Simulation summary

With r2SCAN+rVV10, we obtain for P63mc BeO(10-10) deposited on P-421m BaTe3(100) an ideal work of separation (W_sep) of 0.365 J m-2, a minimum distance across the interface d_min of 2.55 Å and a potential step due to the interface dipole of -0.00946 eV.
With DD-RSH-CAM, we obtain for Rb2HfS3 (Pnma, #62) a calculated DD-RSH-CAM band gap of 4.07 eV.